Relaxed structures from a DFT study of these cases:
- bis(ethylcyclopentadienyl)ruthenium adsorbed on a full inhibitor layer of butylphosphonic acid (bound by BuPO3H2 → PC4H10O3* + ½ H2; 5.4 per nm²) on bare Co(0001)
- the reaction Ru(EtCp)2 → Ru(EtCp)* + EtCp* (Ru(EtCp)2 = bis(ethylcyclopentadienyl)ruthenium) at a full inhibitor layer of butylphosphonic acid (bound by BuPO3H2 → PC4H10O3* + ½ H2; 5.4 per nm²) on bare Co(0001)
- the reaction Ru(EtCp)2 → C14H17Ru* + H* (by C-H scission; Ru(EtCp)2 = bis(ethylcyclopentadienyl)ruthenium) at a full inhibitor layer of butylphosphonic acid (bound by BuPO3H2 → PC4H10O3* + ½ H2; 5.4 per nm²) on bare Co(0001)
- the reaction [C4H9O3P]H* + Ru(EtCp)2 → [C4H9O3P]Ru(EtCp)* + EtCpH (Ru(EtCp)2 = bis(ethylcyclopentadienyl)ruthenium) at a full inhibitor layer of butylphosphonic acid (bound by BuPO3H2 → PC4H10O3* + ½ H2; 5.4 per nm²) on bare Co(0001)
- bis(ethylcyclopentadienyl)ruthenium adsorbed on a full inhibitor layer of butylphosphonic acid (bound by BuPO3H2 → PC4H10O3* + ½ H2; 5.4 per nm²), less one molecule per cell, on bare Co(0001)
- the reaction Ru(EtCp)2 → C14H17Ru* + H* (by C-H scission; Ru(EtCp)2 = bis(ethylcyclopentadienyl)ruthenium) at a full inhibitor layer of butylphosphonic acid (bound by BuPO3H2 → PC4H10O3* + ½ H2; 5.4 per nm²), less one molecule per cell, on bare Co(0001)
- the reaction [C4H9O3P]H* + Ru(EtCp)2 → [C4H9O3P]Ru(EtCp)* + EtCpH (Ru(EtCp)2 = bis(ethylcyclopentadienyl)ruthenium) at a full inhibitor layer of butylphosphonic acid (bound by BuPO3H2 → PC4H10O3* + ½ H2; 5.4 per nm²), less one molecule per cell, on bare Co(0001)
- the reaction Ru(EtCp)2 → Ru(EtCp)* + EtCp* (Ru(EtCp)2 = bis(ethylcyclopentadienyl)ruthenium) at a full inhibitor layer of butylphosphonic acid (bound by BuPO3H2 → PC4H10O3* + ½ H2; 5.4 per nm²), less one molecule per cell, on bare Co(0001)

They can include metastable forms and reference structures, such as a clean host or a free molecule. Learned potentials proposed many of the starting structures, and made any amorphous part.

A slab (C46Co112H98O24P8Ru, net moment 202.1 μB), relaxed in r2SCAN+rVV10 with the first 56 atoms held:
289
Lattice="13.0347 0 0 -6.5174 11.2884 0 0 0 35" pbc="T T F"
Co 3.724 0.537 6
Co 10.242 0.537 6
Co -0.466 1.344 6
Co 6.052 1.344 6
Co 1.862 2.15 6
Co 8.38 2.15 6
Co 4.19 2.957 6
Co 10.707 2.957 6
Co 0 3.763 6
Co 6.517 3.763 6
Co 2.328 4.569 6
Co 8.845 4.569 6
Co -1.862 5.375 6
Co 4.655 5.375 6
Co 0.465 6.182 6
Co 6.983 6.182 6
Co -3.724 6.988 6
Co 2.793 6.988 6
Co -1.397 7.794 6
Co 5.121 7.794 6
Co 0.931 8.601 6
Co 7.448 8.601 6
Co -3.259 9.407 6
Co 3.259 9.407 6
Co -0.931 10.213 6
Co 5.586 10.213 6
Co -5.121 11.02 6
Co 1.397 11.02 6
Co 5.121 0.269 8.001
Co 11.638 0.269 8.001
Co 0.931 1.075 8.001
Co 7.448 1.075 8.001
Co 3.259 1.881 8.001
Co 9.776 1.881 8.001
Co -0.931 2.688 8.001
Co 5.586 2.688 8.001
Co 1.397 3.494 8.001
Co 7.914 3.494 8.001
Co 3.724 4.3 8.001
Co 10.242 4.3 8.001
Co -0.465 5.107 8.001
Co 6.052 5.107 8.001
Co 1.862 5.913 8.001
Co 8.38 5.913 8.001
Co -2.328 6.719 8.001
Co 4.19 6.719 8.001
Co 0 7.526 8.001
Co 6.517 7.526 8.001
Co -4.19 8.332 8.001
Co 2.328 8.332 8.001
Co -1.862 9.138 8.001
Co 4.655 9.138 8.001
Co 0.466 9.945 8.001
Co 6.983 9.945 8.001
Co -3.724 10.751 8.001
Co 2.793 10.751 8.001
Co 10.25 0.536 10.027
Co -0.462 1.369 10.023
Co 6.061 1.354 10.02
Co 1.877 2.188 10.033
Co 8.387 2.182 10.025
Co 6.992 6.181 10.027
Co -3.72 7.014 10.024
Co 2.801 6.998 10.021
Co -1.382 7.832 10.035
Co 5.129 7.825 10.025
Co 3.71 0.536 10.079
Co 4.199 2.983 10.071
Co 10.74 2.982 10.07
Co 0.026 3.782 10.135
Co 6.542 3.775 10.068
Co 2.343 4.572 10.087
Co 8.871 4.562 10.08
Co -1.839 5.369 10.075
Co 4.673 5.359 10.061
Co 0.451 6.181 10.083
Co 0.938 8.626 10.074
Co 7.482 8.625 10.072
Co -3.234 9.425 10.136
Co 3.282 9.419 10.069
Co -0.915 10.215 10.083
Co 5.612 10.206 10.079
Co -5.098 11.013 10.072
Co 1.415 11.003 10.061
Co 11.669 0.268 11.911
Co 0.964 1.109 11.877
Co 7.476 1.085 11.887
Co 9.772 1.881 11.891
Co 8.411 5.912 11.911
Co 4.216 6.729 11.886
Co -2.297 6.753 11.881
Co 6.514 7.524 11.894
Co 5.144 0.316 11.95
Co 3.296 1.922 11.988
Co -0.959 2.654 12.039
Co 5.59 2.694 11.961
Co 6.104 5.144 12.007
Co 1.884 5.96 11.956
Co 0.037 7.566 12.001
Co -4.218 8.3 12.046
Co 2.331 8.337 11.961
Co 2.845 10.788 12.009
Co 1.4 3.49 12.091
Co 7.899 3.459 12.06
Co 10.242 4.328 12.072
Co 3.727 4.369 12.082
Co -0.476 5.114 12.129
Co -1.858 9.136 12.09
Co 4.641 9.101 12.055
Co 0.468 10.012 12.079
Co 6.984 9.974 12.066
Co -3.731 10.76 12.124
O 4.615 1.559 13.569
O 1.339 7.199 13.583
O 9.351 0.056 13.925
O 6.084 5.741 13.916
O -1.005 2.15 14.025
O 1.377 3.001 14.023
O -4.262 7.83 14.042
O -1.862 8.625 14.02
O 7.924 3.134 14.122
O 3.831 4.575 14.097
O 9.991 4.575 14.065
O -0.357 5.459 14.132
O 4.671 8.772 14.115
O 0.565 10.206 14.094
O 6.713 10.247 14.053
O -3.604 11.11 14.124
P 4.013 0.682 14.716
P 0.742 6.316 14.729
H 0.71 0.213 14.808
H 10.775 2.236 14.839
H 6.635 3.4 14.822
H 2.564 5.022 14.779
P 5.128 4.974 14.82
H -2.555 5.853 14.814
H 3.371 9.004 14.81
P 1.869 10.577 14.819
H -0.691 10.667 14.78
P 0.276 2.367 14.857
P 9.13 3.645 14.921
H 7.523 7.93 14.862
P -2.97 8.016 14.863
P 5.86 9.317 14.918
O 0.752 0.998 15.438
O 5.832 3.69 15.378
O 1.89 5.488 15.38
O -2.522 6.637 15.444
O 2.557 9.276 15.357
O -1.363 11.142 15.377
O 9.989 2.457 15.453
O 6.738 8.156 15.476
H 2.818 2.445 15.757
H -0.452 8.063 15.814
H 7.335 1.04 15.98
H 4.056 6.726 15.968
C 3.563 1.727 16.095
H -0.8 4.058 16.077
H 7.884 5.259 16.105
C 0.295 7.337 16.132
H -4.004 9.728 16.08
H 4.585 10.94 16.059
C 8.002 0.231 16.292
H 4.479 2.292 16.282
C 4.733 5.927 16.284
H 1.213 7.897 16.324
C -0.1 3.269 16.364
C 8.619 4.506 16.409
C -3.325 8.923 16.373
C 5.321 10.197 16.385
H 8.937 0.703 16.603
H 5.665 6.411 16.588
H 0.819 3.777 16.669
H 9.501 5.061 16.739
H -2.401 9.408 16.697
H 6.196 10.764 16.711
H 3.277 4.546 17.1
H 8.322 7.424 17.098
H 0.013 10.144 17.093
H 2.235 0.414 17.187
H 11.52 1.835 17.168
H 7.223 3.077 17.249
H -1.042 6.027 17.213
H 3.902 8.811 17.257
C 3.142 0.995 17.367
C 4.133 5.132 17.442
C -0.117 6.578 17.392
C 0.871 10.724 17.443
C -0.66 2.424 17.51
C -3.932 8.076 17.495
C 4.799 9.36 17.55
C 8.096 3.652 17.562
H 0.653 5.843 17.645
H 3.924 0.288 17.662
H 0.098 1.708 17.844
H 4.875 4.417 17.813
H 5.553 8.618 17.83
H 1.605 10.003 17.818
H 8.866 2.932 17.859
H -3.166 7.418 17.917
H -5.254 9.636 18.131
H 6.232 1.088 18.161
H 2.145 2.707 18.204
H 2.954 6.764 18.174
H -1.845 4.015 18.33
H -1.04 8.29 18.308
H 6.988 5.275 18.418
H 3.768 11.019 18.441
C 2.895 1.969 18.511
C 6.943 0.359 18.569
C 3.691 6.055 18.571
C -0.313 7.516 18.577
C -4.538 8.943 18.592
H 3.81 2.537 18.709
C -1.092 3.298 18.681
C 4.484 10.247 18.749
C 7.722 4.531 18.751
H 0.626 8.046 18.775
H 7.804 0.942 18.917
H 4.546 6.658 18.897
H -0.241 3.901 19.016
H -3.76 9.569 19.045
H 5.392 10.786 19.046
H 8.602 5.103 19.068
H 7.045 7.467 19.225
H -1.11 10.383 19.434
H 2.213 4.748 19.477
H 1.534 0.685 19.608
H 10.509 1.92 19.551
H 6.262 3.195 19.644
H -1.724 6.283 19.673
C 7.795 8.128 19.668
H 3.011 8.944 19.667
C -0.209 10.92 19.745
C 2.446 1.267 19.78
C 3.101 5.318 19.765
C -0.774 6.799 19.837
C 11.384 2.503 19.852
C 7.158 3.753 19.931
C 3.926 9.479 19.939
H 3.221 0.575 20.116
H -0.909 1.802 20.244
H 3.822 4.613 20.187
H -0.043 6.049 20.153
H 8.503 7.507 20.225
H 0.478 10.187 20.177
H 7.885 3.03 20.312
H 4.644 8.738 20.3
H 7.291 8.773 20.39
H 6.025 0.332 20.534
H 2.251 1.971 20.593
H 2.809 6.014 20.555
H 11.081 3.16 20.671
H -0.918 7.496 20.664
H 6.889 4.419 20.753
H 3.69 10.149 20.769
H -4.14 10.681 21.584
H 6.511 10.906 21.677
H -1.705 9.535 21.767
H 4.396 2.864 22.079
H 4.455 1.095 22.15
C -3.882 9.839 22.204
C -2.594 9.227 22.298
H 6.238 8.637 22.644
C 4.565 2.009 22.737
C 6.347 10.781 22.751
H 5.286 10.943 22.942
H 5.598 2.062 23.087
C -4.783 9.145 23.073
C -2.691 8.145 23.227
C 6.782 9.397 23.219
H 0.398 0.27 23.267
H 2.555 2.059 23.518
H -1.888 7.486 23.52
C -4.037 8.098 23.704
C 3.58 2.009 23.9
Ru -3.16 10.019 24.242
H 6.497 9.246 24.264
H 8.603 7.392 24.421
H 3.726 2.916 24.5
H 5.846 0.202 24.611
C 3.697 0.814 24.795
C 4.879 0.052 25.067
C 2.65 0.267 25.607
H 1.631 0.626 25.639
C -1.956 10.334 26.03
H -1.273 9.599 26.429
C -3.337 10.468 26.366
H -3.883 9.854 27.066

A slab (C46Co112H98O24P8Ru, net moment 202.1 μB), relaxed in r2SCAN+rVV10 with the first 56 atoms held:
289
Lattice="13.0347 0 0 -6.5174 11.2884 0 0 0 35" pbc="T T F"
Co 3.724 0.537 6
Co 10.242 0.537 6
Co -0.466 1.344 6
Co 6.052 1.344 6
Co 1.862 2.15 6
Co 8.38 2.15 6
Co 4.19 2.957 6
Co 10.707 2.957 6
Co 0 3.763 6
Co 6.517 3.763 6
Co 2.328 4.569 6
Co 8.845 4.569 6
Co -1.862 5.375 6
Co 4.655 5.375 6
Co 0.465 6.182 6
Co 6.983 6.182 6
Co -3.724 6.988 6
Co 2.793 6.988 6
Co -1.397 7.794 6
Co 5.121 7.794 6
Co 0.931 8.601 6
Co 7.448 8.601 6
Co -3.259 9.407 6
Co 3.259 9.407 6
Co -0.931 10.213 6
Co 5.586 10.213 6
Co -5.121 11.02 6
Co 1.397 11.02 6
Co 5.121 0.269 8.001
Co 11.638 0.269 8.001
Co 0.931 1.075 8.001
Co 7.448 1.075 8.001
Co 3.259 1.881 8.001
Co 9.776 1.881 8.001
Co -0.931 2.688 8.001
Co 5.586 2.688 8.001
Co 1.397 3.494 8.001
Co 7.914 3.494 8.001
Co 3.724 4.3 8.001
Co 10.242 4.3 8.001
Co -0.465 5.107 8.001
Co 6.052 5.107 8.001
Co 1.862 5.913 8.001
Co 8.38 5.913 8.001
Co -2.328 6.719 8.001
Co 4.19 6.719 8.001
Co 0 7.526 8.001
Co 6.517 7.526 8.001
Co -4.19 8.332 8.001
Co 2.328 8.332 8.001
Co -1.862 9.138 8.001
Co 4.655 9.138 8.001
Co 0.466 9.945 8.001
Co 6.983 9.945 8.001
Co -3.724 10.751 8.001
Co 2.793 10.751 8.001
Co 10.249 0.536 10.028
Co -0.461 1.37 10.023
Co 6.059 1.354 10.02
Co 1.877 2.188 10.034
Co 8.388 2.182 10.025
Co 6.991 6.181 10.027
Co -3.72 7.015 10.024
Co 2.8 6.998 10.022
Co -1.381 7.832 10.036
Co 5.129 7.826 10.026
Co 3.709 0.536 10.08
Co 4.198 2.983 10.073
Co 10.74 2.982 10.068
Co 0.025 3.783 10.134
Co 6.542 3.775 10.068
Co 2.344 4.572 10.086
Co 8.871 4.561 10.079
Co -1.839 5.37 10.075
Co 4.673 5.358 10.061
Co 0.451 6.181 10.083
Co 0.938 8.626 10.075
Co 7.481 8.625 10.07
Co -3.234 9.426 10.134
Co 3.282 9.419 10.069
Co -0.914 10.216 10.083
Co 5.612 10.206 10.079
Co -5.098 11.013 10.073
Co 1.415 11.003 10.061
Co 11.668 0.269 11.911
Co 0.963 1.108 11.877
Co 7.476 1.085 11.886
Co 9.772 1.881 11.89
Co 8.41 5.912 11.91
Co 4.216 6.729 11.886
Co -2.297 6.752 11.88
Co 6.514 7.524 11.894
Co 5.144 0.315 11.95
Co 3.296 1.922 11.992
Co -0.958 2.654 12.037
Co 5.59 2.693 11.962
Co 6.105 5.144 12.007
Co 1.885 5.96 11.955
Co 0.037 7.565 11.999
Co -4.217 8.299 12.042
Co 2.331 8.336 11.962
Co 2.845 10.788 12.01
Co 1.4 3.49 12.091
Co 7.9 3.458 12.058
Co 10.242 4.329 12.07
Co 3.728 4.369 12.083
Co -0.476 5.114 12.129
Co -1.858 9.136 12.088
Co 4.641 9.101 12.056
Co 0.468 10.013 12.079
Co 6.983 9.975 12.067
Co -3.733 10.759 12.123
O 4.613 1.554 13.571
O 1.343 7.197 13.583
O 9.35 0.056 13.927
O 6.087 5.735 13.918
O -1.002 2.142 14.022
O 1.378 2.996 14.023
O -4.264 7.822 14.034
O -1.866 8.626 14.018
O 7.927 3.133 14.121
O 3.834 4.57 14.099
O 9.998 4.571 14.064
O -0.353 5.457 14.132
O 4.67 8.772 14.117
O 0.567 10.201 14.097
O 6.716 10.241 14.055
O -3.606 11.105 14.123
P 4.012 0.675 14.717
P 0.747 6.314 14.728
H 0.713 0.209 14.809
H 10.775 2.229 14.837
H 6.638 3.396 14.825
H 2.568 5.019 14.78
P 5.131 4.969 14.823
H -2.552 5.853 14.812
H 3.369 9.006 14.817
P 1.868 10.579 14.823
H -0.691 10.66 14.779
P 0.277 2.362 14.855
P 9.135 3.642 14.919
H 7.518 7.92 14.857
P -2.975 8.014 14.858
P 5.861 9.312 14.918
O 0.754 0.994 15.439
O 5.835 3.685 15.381
O 1.894 5.486 15.38
O -2.523 6.638 15.441
O 2.559 9.282 15.368
O -1.364 11.134 15.376
O 9.992 2.453 15.452
O 6.737 8.147 15.473
H 2.82 2.439 15.757
H -0.452 8.057 15.808
H 7.328 1.043 15.974
H 4.059 6.721 15.97
C 3.564 1.719 16.097
H -0.811 4.048 16.072
H 7.893 5.261 16.098
C 0.296 7.334 16.13
H -4.024 9.721 16.072
H 4.592 10.935 16.067
C 7.993 0.235 16.293
H 4.481 2.284 16.28
C 4.737 5.923 16.286
H 1.211 7.897 16.326
C -0.104 3.266 16.36
C 8.626 4.507 16.404
C -3.338 8.923 16.366
C 5.328 10.191 16.389
H 8.925 0.708 16.61
H 5.668 6.409 16.588
H 0.811 3.783 16.663
H 9.51 5.062 16.732
H -2.418 9.415 16.689
H 6.205 10.757 16.714
H 3.283 4.544 17.105
H 8.308 7.429 17.104
H 0.012 10.129 17.072
H 2.237 0.413 17.2
H 11.524 1.829 17.173
H -1.037 6.008 17.198
H 7.23 3.082 17.252
H 3.919 8.793 17.259
C 3.141 0.999 17.375
C 4.14 5.129 17.445
C -0.123 6.575 17.388
C 0.851 10.726 17.437
C -0.655 2.419 17.51
C -3.933 8.072 17.491
C 8.104 3.66 17.56
C 4.807 9.355 17.555
H 3.925 0.299 17.683
H 0.655 5.854 17.658
H 0.106 1.704 17.838
H 4.883 4.413 17.813
H 5.567 8.623 17.847
H 1.589 10.02 17.833
H 8.874 2.942 17.863
H -3.165 7.405 17.895
H 6.172 1.078 18.116
H 2.135 2.723 18.156
H 2.965 6.761 18.181
H -5.255 9.615 18.176
H -1.839 4.005 18.341
H -1.081 8.285 18.263
H 6.993 5.285 18.405
H 3.744 11.005 18.422
C 6.878 0.357 18.548
C 2.883 1.998 18.495
C 3.701 6.05 18.577
C -0.356 7.52 18.561
C -4.51 8.935 18.607
H 3.794 2.576 18.682
C -1.081 3.291 18.685
C 7.732 4.549 18.741
C 4.469 10.247 18.744
H 0.573 8.059 18.78
H 7.72 0.949 18.926
H 4.557 6.651 18.903
H -0.229 3.896 19.015
H 8.612 5.128 19.047
H -3.72 9.576 19.02
H 5.366 10.803 19.045
H 7.111 7.454 19.308
H -1.176 10.339 19.353
H 2.222 4.743 19.482
H 1.565 0.687 19.611
H 10.531 1.908 19.564
H -1.777 6.267 19.619
H 6.289 3.208 19.652
C 7.886 8.109 19.714
H 3.015 8.92 19.658
C -0.306 10.907 19.699
C 2.42 1.348 19.787
C 3.109 5.315 19.771
C -0.849 6.812 19.815
C 11.407 2.492 19.86
C 7.181 3.778 19.93
C 3.912 9.482 19.936
H 3.217 0.752 20.236
H -0.881 1.791 20.244
H 3.828 4.611 20.201
H -0.114 6.087 20.174
H 8.626 7.479 20.215
H 0.384 10.197 20.165
H 7.918 3.067 20.313
H 4.642 8.766 20.322
H 5.871 0.309 20.473
H 2.113 2.094 20.524
H 7.424 8.74 20.475
H 2.814 6.012 20.559
H -1.046 7.519 20.623
H 11.11 3.147 20.682
H 6.908 4.448 20.749
H 3.644 10.157 20.751
H -3.809 10.262 21.26
H -6.167 10.758 21.377
H 5.281 2.022 21.836
H -1.314 9.641 22.045
H 7.667 1.495 22.203
C -3.531 9.878 22.228
C 6.598 10.877 22.429
H 5.511 10.95 22.482
C -2.206 9.55 22.645
H 2.762 2.386 22.733
H 0.514 0.53 22.774
H 6.697 0.175 22.876
C 5.684 2.086 22.852
H 6.681 8.776 22.891
C 6.941 1.234 22.975
H 5.948 3.141 23.002
C -4.435 9.587 23.299
C 7.109 9.714 23.272
C 3.202 1.956 23.62
C 4.6 1.72 23.815
H 7.422 1.378 23.944
C -2.279 9.052 23.981
Ru -3.008 11.11 23.954
H 6.75 9.815 24.3
C -3.65 9.073 24.38
H -1.45 8.699 24.573
C 2.503 1.562 24.8
H 1.44 1.64 24.968
C 4.755 1.174 25.13
H -4.038 8.742 25.332
H 5.689 0.898 25.594
C 3.466 1.075 25.735
H 3.258 0.719 26.732

A slab (C42Co112H88O21P7Ru, net moment 201.9 μB), relaxed in r2SCAN+rVV10 with the first 56 atoms held:
271
Lattice="13.0347 0 0 -6.5174 11.2884 0 0 0 32.5" pbc="T T F"
Co 3.724 0.537 6
Co 10.242 0.537 6
Co -0.466 1.344 6
Co 6.052 1.344 6
Co 1.862 2.15 6
Co 8.38 2.15 6
Co 4.19 2.957 6
Co 10.707 2.957 6
Co 0 3.763 6
Co 6.517 3.763 6
Co 2.328 4.569 6
Co 8.845 4.569 6
Co -1.862 5.375 6
Co 4.655 5.375 6
Co 0.465 6.182 6
Co 6.983 6.182 6
Co -3.724 6.988 6
Co 2.793 6.988 6
Co -1.397 7.794 6
Co 5.121 7.794 6
Co 0.931 8.601 6
Co 7.448 8.601 6
Co -3.259 9.407 6
Co 3.259 9.407 6
Co -0.931 10.213 6
Co 5.586 10.213 6
Co -5.121 11.02 6
Co 1.397 11.02 6
Co 5.121 0.269 8.001
Co 11.638 0.269 8.001
Co 0.931 1.075 8.001
Co 7.448 1.075 8.001
Co 3.259 1.881 8.001
Co 9.776 1.881 8.001
Co -0.931 2.688 8.001
Co 5.586 2.688 8.001
Co 1.397 3.494 8.001
Co 7.914 3.494 8.001
Co 3.724 4.3 8.001
Co 10.242 4.3 8.001
Co -0.465 5.107 8.001
Co 6.052 5.107 8.001
Co 1.862 5.913 8.001
Co 8.38 5.913 8.001
Co -2.328 6.719 8.001
Co 4.19 6.719 8.001
Co 0 7.526 8.001
Co 6.517 7.526 8.001
Co -4.19 8.332 8.001
Co 2.328 8.332 8.001
Co -1.862 9.138 8.001
Co 4.655 9.138 8.001
Co 0.466 9.945 8.001
Co 6.983 9.945 8.001
Co -3.724 10.751 8.001
Co 2.793 10.751 8.001
Co 10.25 0.538 10.025
Co -0.465 1.367 10.029
Co 6.066 1.353 10.037
Co 1.872 2.177 10.045
Co -3.718 6.992 10.048
Co 2.806 6.987 10.031
Co -1.385 7.804 10.025
Co 5.126 7.817 10.041
Co 7.47 8.626 10.04
Co -3.238 9.438 10.04
Co 3.735 0.533 10.064
Co 8.379 2.18 10.052
Co 4.199 2.987 10.053
Co 10.73 2.974 10.055
Co 0.02 3.772 10.137
Co 6.541 3.785 10.086
Co 2.341 4.564 10.099
Co 8.85 4.573 10.104
Co -1.833 5.381 10.073
Co 4.675 5.359 10.086
Co 0.463 6.172 10.076
Co 7.001 6.175 10.051
Co 0.939 8.625 10.056
Co 3.283 9.411 10.064
Co -0.901 10.235 10.066
Co 5.609 10.198 10.086
Co -5.104 11.009 10.072
Co 1.403 11.012 10.081
Co 11.662 0.251 11.913
Co 0.932 1.071 11.886
Co 3.271 1.9 11.92
Co 9.782 1.892 11.919
Co 5.588 2.693 11.933
Co 4.224 6.732 11.913
Co 6.573 7.531 11.887
Co -4.164 8.367 11.93
Co -1.862 9.15 11.932
Co 5.161 0.323 11.992
Co 7.51 1.085 11.983
Co 10.259 4.333 11.989
Co 1.882 5.958 11.964
Co -2.3 6.767 11.954
Co 0.008 7.559 11.969
Co 2.319 8.337 11.952
Co 2.833 10.782 11.975
Co -0.971 2.646 12.064
Co 1.392 3.468 12.105
Co 7.88 3.485 12.073
Co 3.712 4.323 12.099
Co -0.47 5.091 12.094
Co 6.09 5.169 12.062
Co 8.454 5.957 12.054
Co 4.618 9.107 12.093
Co 6.978 9.932 12.095
Co 0.435 9.952 12.073
Co -3.724 10.772 12.072
O 8.738 0.554 13.644
O 1.265 7.158 13.571
O 9.596 5.291 13.707
O 5.057 0.973 13.877
O 6.88 9.936 14.04
O -3.78 11.225 14.048
O -1.016 2.251 14.09
O 1.407 2.992 14.05
O -0.45 5.384 14.101
O 5.927 5.634 14.068
O 0.533 10.048 14.147
O 7.955 3.449 14.157
O 3.685 4.455 14.163
O 4.599 8.834 14.17
P 4.074 0.187 14.741
H 10.88 2.928 14.735
P 0.598 6.304 14.69
H 6.35 6.944 14.732
P 1.639 10.92 14.74
H 1.387 0.448 14.804
H 6.634 3.369 14.831
P 9.074 4.297 14.768
H 3.417 9.538 14.81
H -0.868 10.013 14.773
P 0.305 2.362 14.881
P 4.982 4.755 14.902
H 2.38 5.027 14.887
P 5.941 9.105 14.885
O -1.807 10.09 15.141
O 5.726 3.438 15.299
O 10.199 3.399 15.344
O 6.618 7.746 15.285
O 0.76 0.955 15.396
O 2.75 10.049 15.393
O 1.735 5.553 15.458
H -0.94 7.894 15.502
H 6.826 1.311 15.708
C -0.071 7.393 15.936
H 3.175 1.95 15.979
H 7.774 5.898 15.955
C 7.602 0.649 16.1
H 0.694 8.158 16.108
H -0.596 4.093 16.196
C 8.575 5.21 16.224
H 3.989 6.447 16.195
H 5.154 10.871 16.193
C 3.783 1.083 16.26
H 8.463 1.282 16.349
C -0.029 3.195 16.436
C 4.614 5.585 16.445
C 5.635 9.922 16.448
H 9.443 5.837 16.463
H 4.747 1.482 16.586
H 0.932 3.52 16.845
H 5.556 5.982 16.836
H 3.955 8.636 16.933
H 6.607 10.183 16.874
H 11.355 1.902 16.988
H 3.087 4.173 17.045
H -4.314 11.097 17.001
H -1.281 6.02 17.086
H -0.325 10.632 17.089
H 7.277 3.794 17.213
C -0.436 6.698 17.247
C 0.599 11.168 17.33
C 3.118 0.279 17.374
C 8.199 4.344 17.427
C 4.783 9.135 17.445
C -0.788 2.337 17.452
C 3.927 4.711 17.494
H 8.978 3.592 17.599
H 0.4 6.073 17.58
H 1.338 10.408 17.605
H -2.737 10.755 17.691
H -0.161 1.498 17.768
H 4.628 3.948 17.852
H 5.385 8.346 17.909
H 3.661 10.862 18.018
H -1.66 8.275 18.058
H 6.212 1.617 18.228
H 2.179 2.017 18.201
H -1.872 3.965 18.335
H 2.743 6.318 18.269
C -0.779 7.691 18.35
H 0.042 8.408 18.45
C 6.88 0.799 18.523
H 7.268 5.952 18.512
C 4.207 10.052 18.517
C 2.775 1.171 18.56
C -1.211 3.156 18.666
C 8.018 5.172 18.694
C 3.416 5.546 18.661
H 7.828 1.276 18.8
H 8.952 5.704 18.914
H 3.697 1.603 18.969
H 2.44 8.877 18.962
H -0.331 3.646 19.1
H 4.254 6.086 19.118
H 5.026 10.526 19.069
H 1.068 0.042 19.26
H 10.227 1.843 19.328
H 1.813 4.232 19.28
C 3.287 9.328 19.489
H -1.19 10.912 19.483
C 2.01 0.44 19.65
H -1.85 6.295 19.619
C 6.298 0.066 19.725
C 11.127 2.319 19.73
H 6.645 3.844 19.725
C 2.693 4.717 19.711
C -1.014 6.997 19.683
H 7.413 8.769 19.692
C 7.616 4.32 19.891
H -0.132 6.424 19.981
H 3.819 8.529 20.009
H 0.44 10.544 20.048
H -3.934 10.886 20.047
H 11.781 1.52 20.091
H 8.345 3.523 20.06
H 3.336 3.928 20.111
H 2.89 10.01 20.245
H 6.092 6.524 20.368
H 1.772 1.103 20.486
H 2.358 5.331 20.55
H -1.232 7.712 20.478
H 6.156 0.739 20.574
H 10.833 2.925 20.589
C 6.77 8.646 20.551
H 7.551 4.917 20.803
C 6.069 7.455 20.912
H -2.64 9.395 21.368
C 6.464 9.642 21.527
H 6.83 10.657 21.536
H -3.121 6.673 21.569
H 4.95 4.96 21.727
C 5.325 7.704 22.11
H 3.391 6.87 22.292
H 4.127 0.308 22.429
C -3.601 7.029 22.468
Ru 7.465 7.96 22.5
C 5.578 9.061 22.484
C -2.609 9.442 22.461
H -1.567 9.24 22.741
H -4.044 11.04 22.716
C 4.799 5.308 22.75
C 4.369 6.769 22.781
C -2.994 10.838 22.931
C -3.475 8.349 23.01
H 4.042 4.669 23.208
H 8.301 5.233 23.176
H 5.739 5.176 23.289
C 8.576 6.267 23.317
H 5.158 9.56 23.345
H 4.226 7.095 23.815
H -2.842 10.95 24.006
C -4.272 8.391 24.2
C 8.157 7.11 24.388
H -4.396 9.245 24.847
H 7.505 6.83 25.201
